Compound, Symmetry, System, Method, Remark, "E_f(q = 0, EF = E_VBM) [eV]", "E_f(q = -1, EF = E_VBM) [eV]"
Ca3AsCl3, Pm-3m, "S_Cl center, in the growth environment that most promotes this defect", r2SCAN+rVV10 with HSE06 band edges, further charges may be stable, 1.75, 2.15